Calculated properties

BaSr2O3 (space group Immm) | r²SCAN (remark: doubtful) | hole mass (harmonic mean over directions) 0.958 m_e
Ba1 H4 S2 Sr3 (space group #8) | r2SCAN-L | energy of mixing from Ba2SH2 and Sr2SH2 in the P-3m1 structure 10.37 meV/atom
Hf2Mo2C3 (space group C2/m), (001) surface, 5.2 Å film | PBEsol+DMFT | largest lasting moment of a d shell in the paramagnet 0.149 μB | largest instantaneous moment of a d shell 1.750 μB | mass enhancement of the quasiparticles 1.073
Au2 Cu1 Sc3 Zn3 (space group #189) | PET-OMat-S (machine-learned potential) (remark: doubtful: it relaxed to a cell whose proportions differ from the given one's by over 8%) | formation energy -0.56 eV per atom
Fe2 Hf3 Si4 (space group #12), neutral Fe vacancy defect (Vac_{Fe}), 36 atoms per supercell | GGA-PBEsol | density of states within about 0.4 eV of the Fermi level 0.529 states/eV per atom
Pt1 Sb1 Sr1 (space group #187), neutral interstitial H atom (H_{i}), 24-site supercell, all Δμ = 0 relative to the elemental phases | LAK (remark: doubtful: it includes the strain energy of another functional's geometry) | formation energy 0.28 eV
Cd1 Ge1 K2 Se4 (space group #121), (100) slab, 4.0 Å slab | r²SCAN | electron affinity 3.23 eV
Cr1 Rb1 Se2 (space group #166), (11-20) slab, 3.8 Å slab | optB88-vdW | work function 3.30 eV
Cd6 S2 Se3 Te1 (space group #156) | PBE0-1/3 | calculated widest gap near the Fermi level 1.938 eV | calculated gap between filled and empty levels 1.938 eV
Ba1 Cu2 Sb2 Se6 (space group #2) | GGA-PBEsol (remark: doubtful) | hole mass (harmonic mean over directions) 0.958 m_e
Bi1 In4 (space group #12), (001) slab, 5.5 Å slab | GGA-PBEsol | mean distance to the nearest neighbour 3.107 Å | distance between the film's outermost nuclei 3.846 Å | shortest distance between two atoms 3.065 Å
Mo2 Se8 Ti1 W1 (space group #44), neutral Mo vacancy defect (Vac_{Mo}), 24-site supercell, all Δμ = 0 relative to the elemental phases | r2SCAN+rVV10 | formation energy 5.13 eV
Al3 As1 Ga1 P3 (space group #6), neutral As vacancy defect (Vac_{As}), 32 atoms per supercell | r²SCAN (remark: doubtful: the moment doesn't fit the electron count, so bands are partly filled on this k-mesh) | net spin moment of the cell 0.694 μB | largest spin moment on one atom 0.124 μB
As2 Ba1 Cd1 Sr1 (space group #36), (100) slab, 9.0 Å slab | MS-PBEl (remark: doubtful: it includes the strain energy of another functional's geometry) | surface energy 0.74 J/m²
TaVFe4 (space group F-43m), Ru substituting for Fe, 1 in 16 | optB88-vdW (remark: doubtful: it includes the strain energy of another functional's geometry) | substitution energy 0.31 eV
Hf8 Sn1 (space group #139), (100) slab, 9.5 Å slab | GGA-PBEsol (remark: doubtful) | density of states within about 0.2 eV of the Fermi level 1.171 states/eV per atom
ordered YGa1.5Al1.5 (space group #47), neutral Y vacancy defect (Vac_{Y}), 32 atoms per supercell | r²SCAN | density of states within about 0.4 eV of the Fermi level 0.345 states/eV per atom
Ca1 O7 Sr2 V2 (space group #38) | GGA-PBEsol (remark: doubtful: the cell and its end members may not have kept one structure) | energy of mixing from Sr3V2O7 and Ca3V2O7 in the I4/mmm structure 9.445 meV/atom
hexagonal uranium disilicide, (11-20) slab, 10.0 Å slab | LDA | density of states within about 0.2 eV of the Fermi level 2.157 states/eV per atom | spin polarisation near the Fermi level 51.80 % | largest spin moment on one atom 1.582 μB
C4 Mo1 Nb2 Ti1 (space group #119), neutral Ti-on-Nb antisite defect (Ti_{Nb}) (site 2 of 2), 32 atoms per supercell | HSE | density of states within about 0.4 eV of the Fermi level 0.329 states/eV per atom
Zn4Sn3SiP8 (space group C2) | GGA-PBEsol | formation energy -0.20 eV per atom
V9Mo2 (space group C2/m), Zr substituting for V (site 3 of 5), 11.1% Zr | GGA-PBEsol | density of states within about 0.4 eV of the Fermi level 1.331 states/eV per atom
As2 Ba1 Sc2 (space group #139), (101) slab, 12.5 Å slab | SCAN+rVV10 | work function 3.19 eV
Cu4 La1 Sc1 (space group #191), neutral interstitial H atom (H_{i}), 24-site supercell, all Δμ = 0 relative to the elemental phases | PET-OMat-S (machine-learned potential) | formation energy -0.38 eV